DFT results

We ran r2SCAN on Ti2NiIr2AuAl2 (space group P-4m2) and found that its enthalpy of formation is -0.75 eV/atom.
We ran r2SCAN on SrMg2Ag3 (space group P6/mmm) and found that its enthalpy of formation is -0.19 eV/atom.
We ran r2SCAN+U on ZnNiTiO(PO4)2 (space group Pnma) and found that its enthalpy of formation is -2.40 eV/atom.
When SrYScTe4 (strontium yttrium scandium telluride) (space group P2/m) is calculated with r2SCAN+rVV10, the enthalpy of formation is -1.67 eV/atom.
When Er4Os7Ge6 (space group Im-3m) is calculated with r2SCAN, the enthalpy of formation is -0.49 eV/atom.
When Rb4CdNp3O12 (rubidium cadmium neptunium oxide) (space group Im-3m) is calculated with r2SCAN, the enthalpy of formation is -2.67 eV/atom.
When Ag3TaS4 (space group P-43m) is calculated with r2SCAN+rVV10, the enthalpy of formation is -0.52 eV/atom.
When NaSnMoF6 (space group P-31c) is calculated with r2SCAN+U, the enthalpy of formation is -2.69 eV/atom.
When KNi(SO4)F (space group Pna21) is calculated with r2SCAN+U, the enthalpy of formation is -1.96 eV/atom.
When Np2OBr8 (space group Immm) is calculated with r2SCAN+rVV10, the enthalpy of formation is -1.49 eV/atom.
We ran r2SCAN on La2CoGaC (space group P4/mmm) and found that its enthalpy of formation is -0.35 eV/atom.
When intermetallic BaScIn (space group P4/nmm) is calculated with r2SCAN, the enthalpy of formation is -0.44 eV/atom.